First-principles data

Task: estimate the r2SCAN+rVV10 result for AlN(0001) with F:Al(top) = 3:4 after 2.0 HF per nm² have adsorbed (periodic surface cell, 1.00 nm² in area) (remark: a rebuilt layer, which a real surface needn't reach; from a provisional projection; the polar slab has an unscreened field).
Answer: ICOHP_avg of unbroken back bonds to F and N (pre-modification, surface Al that bonds to 1 added F) -5.26 eV and post-modification mean ICOHP of intact back-bonds to F and N at surface Al sites with 1 added F -5.57 eV